YAgS₂ (space group Pnma) | DFT-r2SCAN | mean Bader charge (Ag): 0.35 e | mean Bader charge (Y): 2.03 e | mean Bader charge (S): -1.19 e
AmScSb (space group P4/nmm) | r2SCAN+rVV10 | mean Bader charge (Am): 0.91 e | mean Bader charge (Sc): 1.12 e | mean Bader charge (Sb): -2.03 e
TiRh5Zn4 (space group P4/mmm) | DFT-r2SCAN | mean Bader charge (Ti): 1.54 e | mean Bader charge (Rh): -0.66 e | mean Bader charge (Zn): 0.44 e
La₈Zn₂Ga (space group C2/m) | DFT-r2SCAN | mean Bader charge (La): 0.54 e | mean Bader charge (Zn): -1.31 e | mean Bader charge (Ga): -1.73 e
Ta₆RhIr (space group Pm-3) | DFT-r2SCAN | mean Bader charge (Ta): 0.69 e | mean Bader charge (Rh): -1.82 e | mean Bader charge (Ir): -2.34 e
Rb₂Pt(IO₃)₆ (space group R-3) | DFT-r2SCAN | mean Bader charge (Rb): 0.90 e | mean Bader charge (Pt): 1.72 e | mean Bader charge (I): 2.68 e | mean Bader charge (O): -1.09 e
Ca3YRhO6 (space group R-3c) | DFT-r2SCAN | mean Bader charge (Ca): 1.58 e | mean Bader charge (Y): 2.08 e | mean Bader charge (Rh): 1.18 e | mean Bader charge (O): -1.34 e
BaSr₂ThSe₇ (space group Imm2) | r2SCAN+rVV10 | mean Bader charge (Ba): 1.40 e | mean Bader charge (Sr): 1.54 e | mean Bader charge (Th): 2.23 e | mean Bader charge (Se): -0.96 e
Pt₆AgB₃ (space group Cm) | DFT-r2SCAN | mean Bader charge (Pt): -0.33 e | mean Bader charge (Ag): 0.38 e | mean Bader charge (B): 0.53 e
La₅InAl₅ (space group P-6m2) | DFT-r2SCAN | mean Bader charge (La): 1.06 e | mean Bader charge (In): -1.75 e | mean Bader charge (Al): -0.71 e
NiPt₆Cu₅ (space group P2/m) | DFT-r2SCAN | mean Bader charge (Ni): 0.50 e | mean Bader charge (Pt): -0.42 e | mean Bader charge (Cu): 0.40 e
Na₂LiAsBr₆ (space group R3) | r2SCAN+rVV10 | mean Bader charge (Na): 0.87 e | mean Bader charge (Li): 0.91 e | mean Bader charge (As): 1.06 e | mean Bader charge (Br): -0.62 e